First-principles data

| formula | space group | method | result |
|---|---|---|---|
| BiAgPd₅ | P4/mmm | r2SCAN | nearest neighbours (Pd–Bi) 2.75 Å; nearest neighbours (Pd–Ag) 2.81 Å |
| ZnPt₃Sr₂Sb₄ | P4̄m2 | r2SCAN | nearest neighbours (Pt–Sb) 2.64 Å; nearest neighbours (Zn–Sb) 2.74 Å; nearest neighbours (Sr–Sb) 3.52 Å |
| ZnCuPt₂La | I4̄m2 | r2SCAN | nearest neighbours (Pt–Cu) 2.56 Å; nearest neighbours (Pt–Zn) 2.56 Å; nearest neighbours (La–Pt) 3.15 Å |
| AgSrBa₂ | P4mm | r2SCAN | nearest neighbours (Sr–Ag) 3.40 Å; nearest neighbours (Ba–Ag) 3.54 Å; nearest neighbours (Ba–Ba) 4.11 Å |
| HoSm₃Li₄Se₈ | R3̄m | r2SCAN | nearest neighbours (Li–Se) 2.85 Å; nearest neighbours (Ho–Se) 2.86 Å; nearest neighbours (Sm–Se) 2.90 Å |
| HfFeSn | Cmcm | r2SCAN | nearest neighbours (Fe–Sn) 2.64 Å; nearest neighbours (Hf–Fe) 2.71 Å |
| Ag₂CuPd | F4̄3m | r2SCAN | nearest neighbours (Cu–Ag) 2.71 Å; nearest neighbours (Pd–Ag) 2.71 Å; nearest neighbours (Pd–Cu) 2.71 Å |
| TlKSiS₃ | C2/m | r2SCAN+rVV10 | nearest neighbours (Si–S) 2.08 Å; nearest neighbours (Tl–S) 2.96 Å; nearest neighbours (K–S) 3.22 Å |
| Al₂VTi₃ | P3̄m1 | r2SCAN | nearest neighbours (Ti–Al) 2.62 Å; nearest neighbours (Ti–V) 2.71 Å |
| Al₅Cu₅Sr₂ | Pmmm | r2SCAN | nearest neighbours (Cu–Cu) 2.56 Å; nearest neighbours (Cu–Al) 2.58 Å; nearest neighbours (Sr–Cu) 3.11 Å |
| HgAcRbSe₃ | P2₁/m | r2SCAN+rVV10 | nearest neighbours (Hg–Se) 2.61 Å; nearest neighbours (Ac–Se) 3.06 Å; nearest neighbours (Rb–Se) 3.43 Å |
| Sn₂FeLa₆S₁₄ | P3 | r2SCAN | nearest neighbours (Sn–S) 2.35 Å; nearest neighbours (Fe–S) 2.59 Å; nearest neighbours (La–S) 2.83 Å |
| HfZrNb2Si2 | I4mm | r2SCAN | nearest neighbours (Nb–Nb) 2.70 Å; nearest neighbours (Nb–Si) 2.74 Å; nearest neighbours (Zr–Si) 2.76 Å; nearest neighbours (Hf–Si) 2.77 Å |
| GdRa₂SbO₆ | Fm3̄m | r2SCAN | nearest neighbours (Sb–O) 2.01 Å; nearest neighbours (Gd–O) 2.28 Å; nearest neighbours (Ra–O) 3.04 Å |
| AuHfSi | Pnma | r2SCAN | nearest neighbours (Au–Si) 2.48 Å; nearest neighbours (Hf–Si) 2.80 Å |
| GaIrSr | P4/nmm | r2SCAN | nearest neighbours (Ir–Ga) 2.52 Å; nearest neighbours (Sr–Ir) 3.16 Å |
| GaNpBr4 | Imma | r2SCAN+rVV10 | nearest neighbours (Np–Br) 2.84 Å; nearest neighbours (Ga–Br) 3.06 Å |
| YBiFe₆B₈O₂₄ | P2 | r2SCAN+U | nearest neighbours (B–O) 1.37 Å; nearest neighbours (Fe–O) 1.97 Å; nearest neighbours (Y–O) 2.33 Å; nearest neighbours (Bi–O) 2.40 Å |
| NpRb₂CsCl₆ | P2₁/c | r2SCAN+U | nearest neighbours (Np–Cl) 2.75 Å; nearest neighbours (Rb–Cl) 3.28 Å; nearest neighbours (Cs–Cl) 3.34 Å |
| PdScP | Pnma | r2SCAN | nearest neighbours (Pd–P) 2.44 Å; nearest neighbours (Sc–P) 2.68 Å |
| Ni₆FeV₂ | C2/m | r2SCAN | nearest neighbours (V–Ni) 2.46 Å; nearest neighbours (Ni–Ni) 2.47 Å; nearest neighbours (V–Fe) 2.47 Å |
| Sn₂La₅Si | Pbam | r2SCAN | nearest neighbours (La–Si) 2.98 Å; nearest neighbours (La–Sn) 3.35 Å |
| Ce₂CsSe₆ | Immm | r2SCAN+rVV10 | nearest neighbours (Se–Se) 2.36 Å; nearest neighbours (Ce–Se) 2.93 Å; nearest neighbours (Cs–Se) 3.67 Å |
| C₁₅H₁₃Cl₂N₃O₅Pt | P1̄ | r2SCAN+rVV10 | nearest neighbours (H–O) 0.97 Å; nearest neighbours (H–C) 1.08 Å; nearest neighbours (N–C) 1.34 Å; nearest neighbours (O–Cl) 1.44 Å; nearest neighbours (N–Pt) 1.93 Å; nearest neighbours (Pt–Cl) 2.31 Å |
| Ti₈C₃As₂N₃ | P3̄m1 | r2SCAN | nearest neighbours (Ti–C) 2.10 Å; nearest neighbours (Ti–N) 2.11 Å; nearest neighbours (Ti–As) 2.59 Å |
| ordered Ge₀.₇₅Si₀.₂₅ | P4̄m2 | r2SCAN | nearest neighbours (Ge–Si) 2.41 Å; nearest neighbours (Ge–Ge) 2.45 Å |
| CrNaK₂Cl₆ | Fm3̄m | r2SCAN+U+rVV10 | nearest neighbours (Cr–Cl) 2.34 Å; nearest neighbours (Na–Cl) 2.64 Å; nearest neighbours (K–Cl) 3.53 Å |
| P₄O₃S₆ | P2₁/m | r2SCAN+rVV10 | nearest neighbours (P–O) 1.62 Å; nearest neighbours (P–S) 1.89 Å |
| Ga₄Au₄Ca₃ | Immm | r2SCAN | nearest neighbours (Ga–Ga) 2.50 Å; nearest neighbours (Au–Ga) 2.54 Å; nearest neighbours (Ca–Au) 3.18 Å; nearest neighbours (Ca–Ga) 3.24 Å |
| Pt₆WMg | P4/mmm | r2SCAN | nearest neighbours (Pt–Pt) 2.74 Å; nearest neighbours (W–Pt) 2.74 Å; nearest neighbours (Mg–Pt) 2.79 Å |
| Mn₂SiS₄ olivine | - | r2SCAN | nearest neighbours (Si–S) 2.11 Å; nearest neighbours (Mn–S) 2.52 Å |
| Mg2PdIn2 | I4/mmm | r2SCAN | nearest neighbours (Mg–Pd) 2.73 Å; nearest neighbours (In–In) 3.14 Å |